Simulation summary

With r2SCAN with spin–orbit coupling, we obtain for TiFeGe (space group No. 189) a Ti orbital moment for magnetization along the a axis of -0.009 μ_B, a Fe orbital moment for magnetization along the a axis of 0.052 μ_B and an orbital moment μL of Fe with magnetisation parallel to [120] of 0.048 μ_B.

With r2SCAN with spin–orbit coupling, we obtain for ScMg2Co (space group No. 99) an orbital contribution to the Sc magnetic moment with spins oriented along the c axis of -0.008 μ_B.

With r2SCAN with spin–orbit coupling, we obtain for MnCo3Ge2 (space group P-3m1) an orbital contribution to the Mn magnetic moment with spins oriented along the c axis of 0.016 μ_B and a Mn orbital moment for magnetization along the a axis of 0.015 μ_B.

Calculations on Co6NiPt5 (space group Immm) with r2SCAN with spin–orbit coupling yield a Ni orbital moment for magnetization along the b axis of 0.017 μ_B and a Ni orbital moment for magnetization along the a axis of 0.037 μ_B.

With r2SCAN with spin–orbit coupling, we obtain for TlFeO3 (space group No. 62) an orbital contribution to the Fe magnetic moment with spins oriented along the c axis of 0.017 μ_B and a Fe orbital moment for magnetization along the a axis of 0.017 μ_B.

Calculations on MgIn2CrF6 (space group No. 139) with r2SCAN with spin–orbit coupling yield an orbital contribution to the Cr magnetic moment with spins oriented along the c axis of -0.001 μ_B.

With r2SCAN with spin–orbit coupling, we obtain for Co2Ni6Ir (space group No. 12) a mL(Co) with the spin axis along [1 0 −0.31] of 0.102 μ_B, a mL(Ir) with the spin axis along [1 0 −0.31] of 0.134 μ_B and an Ir orbital moment for magnetization along the b axis of 0.124 μ_B.

With r2SCAN with spin–orbit coupling, we obtain for Fe2MoSi (space group No. 123) a Fe orbital moment for magnetization along the a axis of 0.050 μ_B.